* gas-phase reaction cyclo[CH(SiI3)CHCHCHCH] → cyclo[CHCHCHCHCHI] + SiI2: r²SCAN+rVV10//PBE0-D3(BJ) (remark: the same calculation in ωB97M-V missed its lab check on main-group barriers; the saddle lies below the separated products) activation enthalpy of an individual reaction step at 298 K 226.1 kJ mol⁻¹
* the gas-phase reaction BH2(OEt) → BH2(OH) + C2H4: ωB97M-V//PBE0-D3(BJ) (remark: not checked against measurements) single-step barrier height in enthalpy at 298 K 264.6 kJ mol⁻¹, one-step Gibbs energy of the transition state relative to the reactants at 298 K and 1 bar 263 kJ mol⁻¹, one-step Gibbs energy of the transition state relative to the reactants at 500 K and 1 bar 261 kJ mol⁻¹, one-step Gibbs energy of the transition state relative to the reactants at 700 K and 1 bar 259 kJ mol⁻¹
* the gas-phase reaction Ir(MeCp)(CO)2 + NH3 → Ir(NH2)(CO)2 + MeCpH: ωB97M(2)//PBE0-D3(BJ) (remark: not checked against measurements; the saddle lies below the separated products; the barrier from the reactants' complex may be much higher) ΔH‡ (298 K), one step, relative to separated reactants 126.9 kJ mol⁻¹
* gas-phase reaction SiMe3(OMe) → SiHMe3 + HCHO: CCSD(T)//PBE0-D3(BJ) (remark: not checked against measurements) single-step barrier height in enthalpy at 298 K 319.1 kJ mol⁻¹
* the gas-phase ligand exchange TaF5 + SiCl4 → TaClF4 + SiCl3F: ωB97M-V//ωB97X-D3(BJ) (remark: not checked against measurements) 298 K activation enthalpy for the singlet channel measured from the separated-reactant asymptote 48.5 kJ mol⁻¹
* the gas-phase reaction MoO2(acac)2 → MoO2(CH3C(O)CHC(CH2)O) + Hacac, Hacac: acetylacetone (enol), acac: acetylacetonate: CCSD(T)//PBE0-D3(BJ) (remark: the same calculation in ωB97M-V missed its lab check on main-group barriers; the saddle lies below the separated products) activation enthalpy of an individual reaction step at 298 K 177.1 kJ mol⁻¹
* gas-phase addition pathway from WOF4 + HI to W(OH)F4I: ωB97M-V//ωB97X-D3(BJ) (remark: not checked against measurements) 298 K activation enthalpy for the singlet channel measured from the separated-reactant asymptote 101.3 kJ mol⁻¹
* gas-phase ligand-exchange reaction Ta(CH3)3Cl2 + SiH2Cl2 → Ta(CH3)2Cl3 + SiH2ClCH3: PW6B95-D3(BJ)//ωB97X-D3(BJ) (remark: not checked against measurements) 298 K activation enthalpy for the singlet channel measured from the separated-reactant asymptote 124.3 kJ mol⁻¹
* silylation channel of the gas-phase SiHCl3 + SiH4 reaction leading to SiH3SiCl3 + H2: ωB97M-V//ωB97X-D3(BJ) (remark: not checked against measurements) 298 K activation enthalpy for the singlet channel measured from the separated-reactant asymptote 293.7 kJ mol⁻¹
* the gas-phase reaction MoOF4 + SiH4 → Mo(O)HF3 + SiH3F: PBE0-D3(BJ) (remark: not checked against measurements) ΔH‡ (298 K), one step, relative to separated reactants 88.8 kJ mol⁻¹, entropy change from separated reactants to the transition state of one step (298 K, 1 bar) -135 J/(mol K)
* gas-phase reaction HfCp(OtBu)3 → HfCp(OH)(OtBu)2 + Me2C=CH2: ωB97M-V//PBE0-D3(BJ) (remark: not checked against measurements) single-step barrier height in enthalpy at 298 K 248.2 kJ mol⁻¹, one-step Gibbs energy of the transition state relative to the reactants at 298 K and 1 bar 253 kJ mol⁻¹, one-step Gibbs energy of the transition state relative to the reactants at 500 K and 1 bar 255 kJ mol⁻¹, one-step Gibbs energy of the transition state relative to the reactants at 700 K and 1 bar 258 kJ mol⁻¹
* gas-phase reaction HfCp(NMe2)3 + NH3 → Hf(NH2)(NMe2)3 + CpH: PBE0-D3(BJ) (remark: not checked against measurements; the barrier from the reactants' complex may be much higher) ΔH‡ (298 K), one step, relative to separated reactants 108.4 kJ mol⁻¹, entropy change from separated reactants to the transition state of one step (298 K, 1 bar) -148 J/(mol K)
* gas-phase reaction Ga(CH3)3 + CH3OH → Ga(CH3O)(CH3)2 + CH4: PBE0-D3(BJ)//ωB97X-D3(BJ) (remark: the same calculation in ωB97M-V missed its lab check on activation energies) 298 K activation enthalpy for the singlet channel measured from the separated-reactant asymptote 24.4 kJ mol⁻¹
* gas-phase reaction RuO4 + Si(OH)2(OSiH3)2 → RuO3(OSi(OH)(OSiH3)2)(OH), second reactant: a molecular model of a geminal silanol; surface modeled: silica: PW6B95-D3(BJ)//ωB97X-D3(BJ) (remark: not checked against measurements) 298 K activation enthalpy for the singlet channel measured from the separated-reactant asymptote 115.9 kJ mol⁻¹
* gas-phase reaction SnI4 + NH3 → SnI3(NH2) + HI: ωB97M-V (remark: not checked against measurements; the saddle lies below the separated products; the barrier from the reactants' complex may be much higher) ΔH‡ (298 K), one step, relative to separated reactants 85.1 kJ mol⁻¹, single-step activation free energy from separated reactants at 298 K and 1 bar 124 kJ mol⁻¹, single-step activation free energy from separated reactants at 500 K and 1 bar 151 kJ mol⁻¹, single-step activation free energy from separated reactants at 700 K and 1 bar 178 kJ mol⁻¹, entropy change from separated reactants to the transition state of one step (298 K, 1 bar) -129 J/(mol K)
* gas-phase reaction FeCp2 + H2O → FeCp(OH) + CpH: ωB97M-V//PBE0-D3(BJ) (remark: not checked against measurements; unsure, as CCSD(T) disagrees; spin-contaminated; the products need a change of spin; the barrier from the reactants' complex may be much higher) ΔH‡ (298 K), one step, relative to separated reactants 194.8 kJ mol⁻¹, single-step activation free energy from separated reactants at 298 K and 1 bar 227 kJ mol⁻¹, single-step activation free energy from separated reactants at 500 K and 1 bar 251 kJ mol⁻¹, single-step activation free energy from separated reactants at 700 K and 1 bar 274 kJ mol⁻¹
* gas-phase oxidative addition IrCp(CO) + H2 → IrH2Cp(CO): CCSD(T)//ωB97X-D3(BJ) (remark: the same calculation in ωB97M-V missed its lab check on activation energies; strong spin-orbit coupling is left out; its basis overbinds saddles with such heavy atoms, so the barrier is probably too low) activation enthalpy ΔH‡ at 298 K for the triplet pathway from isolated reactants 49.8 kJ mol⁻¹
* the gas-phase addition MoO2Br2 + SiH4 → MoH(O)(SiH3O)Br2: r²SCAN-D4//ωB97X-D3(BJ) (remark: not checked against measurements) 298 K activation enthalpy for the singlet channel measured from the separated-reactant asymptote 78.5 kJ mol⁻¹
* gas-phase reaction AlCl2(NHMe) → AlHCl2 + HN=CH2: ωB97M-V//PBE0-D3(BJ) (remark: not checked against measurements; the saddle lies below the separated products) single-step barrier height in enthalpy at 298 K 168.2 kJ mol⁻¹, one-step Gibbs energy of the transition state relative to the reactants at 298 K and 1 bar 172 kJ mol⁻¹, one-step Gibbs energy of the transition state relative to the reactants at 500 K and 1 bar 174 kJ mol⁻¹, one-step Gibbs energy of the transition state relative to the reactants at 700 K and 1 bar 176 kJ mol⁻¹
* the gas-phase protolysis SiH3N(CH3)2 + HCl → SiH3Cl + HN(CH3)2: ωB97M-V//ωB97X-D3(BJ) (remark: this method missed its lab check on activation energies) 298 K activation enthalpy for the singlet channel measured from the separated-reactant asymptote -23.8 kJ mol⁻¹
* WF6 + SiCl3 → WF5 + SiCl3F (abstraction, gas phase): r²SCAN-D4//ωB97X-D3(BJ) (remark: the same calculation in ωB97M-V missed its lab check on activation energies; strong spin-orbit coupling is left out) ΔH‡ (298 K, doublet path, vs. separated reactants) -1.8 kJ mol⁻¹
* AlH(CH3)2 + CH3 → AlH(CH2)(CH3) + CH4 (abstraction, gas phase): CCSD(T)//ωB97X-D3(BJ) (remark: the same calculation in ωB97M-V missed its lab check on activation energies) ΔH‡ (298 K, doublet path, vs. separated reactants) 47.0 kJ mol⁻¹
* gas-phase reaction Al(CH3CH(CH3)O)(C2H5)2 → AlH(CH3CH(CH3)O)(C2H5) + C2H4: RPBE//PBE0-D3(BJ) (remark: the same calculation in ωB97M-V missed its lab check on main-group barriers) activation enthalpy of an individual reaction step at 298 K 138.8 kJ mol⁻¹
* gas-phase reaction AsH2(NHtBu) → AsH + tBuNH2: ωB97M(2)//PBE0-D3(BJ) (remark: not checked against measurements; the products need a change of spin) single-step barrier height in enthalpy at 298 K 185.5 kJ mol⁻¹
* gas-phase reaction SiH2Cl2 + CH3OH → SiH2ClOCH3 + HCl: PW6B95-D3(BJ)//ωB97X-D3(BJ) (remark: the same calculation in ωB97M-V missed its lab check on activation energies; part of the path wasn't followed, so the barrier may be higher) 298 K activation enthalpy for the singlet channel measured from the separated-reactant asymptote 36.8 kJ mol⁻¹
* gas-phase reaction BiH2(NMe2) → BiH3 + MeN=CH2: CCSD(T)//PBE0-D3(BJ) (remark: not checked against measurements) single-step barrier height in enthalpy at 298 K 266.5 kJ mol⁻¹
* gas-phase reaction Al(CH3CH(CH3)O)(CH3)2 + Si(OOH)(OSiH3)3 → Al(OOSi(OSiH3)3)(CH3CH(CH3)O)(CH3) + CH4, second reactant: a molecular model of a hydroperoxide; surface modeled: silica: PBE0-D3(BJ)//ωB97X-D3(BJ) (remark: not checked against measurements; another of the model's groups binds in the highest saddle, which may lie too low) 298 K activation enthalpy for the singlet channel measured from the separated-reactant asymptote -42.2 kJ mol⁻¹
* gas-phase reaction MoF6 + C6H5OH → Mo(OC6H5)F5 + HF, second reactant: a molecular model of a phenolic hydroxyl; surface modeled: an oxidised carbon mask, or a resist: r²SCAN-D4//ωB97X-D3(BJ) (remark: not checked against measurements) 298 K activation enthalpy for the singlet channel measured from the separated-reactant asymptote 38.6 kJ mol⁻¹
* insertion reaction SiH(CH3)3 + SiH2 → CH3Si(CH3)2SiH3 in the gas phase: CCSD(T)//ωB97X-D3(BJ) (remark: the same calculation in ωB97M-V missed its lab check on activation energies; a lower saddle may exist) 298 K activation enthalpy for the singlet channel measured from the separated-reactant asymptote -57.1 kJ mol⁻¹
* gas-phase reaction GeMe3(tBu) → GeHMe3 + Me2C=CH2: ωB97M-V//PBE0-D3(BJ) (remark: not checked against measurements) single-step barrier height in enthalpy at 298 K 400.3 kJ mol⁻¹, one-step Gibbs energy of the transition state relative to the reactants at 298 K and 1 bar 396 kJ mol⁻¹, one-step Gibbs energy of the transition state relative to the reactants at 500 K and 1 bar 394 kJ mol⁻¹, one-step Gibbs energy of the transition state relative to the reactants at 700 K and 1 bar 393 kJ mol⁻¹
* gas-phase reaction PbEt4 → PbHEt3 + C2H4: r²SCAN-D4//ωB97M-V (remark: not checked against measurements) single-step barrier height in enthalpy at 298 K 244.7 kJ mol⁻¹
* the gas-phase reaction Fe(dmap)3 + H2O → Fe(OH)(dmap)2 + Hdmap, dmap: 1-dimethylamino-2-propoxo: PBE0-D3(BJ) (remark: not checked against measurements; the saddle lies below the separated products; the reactants first form a complex; the barrier from the reactants' complex may be much higher) ΔH‡ (298 K), one step, relative to separated reactants -3.8 kJ mol⁻¹, entropy change from separated reactants to the transition state of one step (298 K, 1 bar) -177 J/(mol K)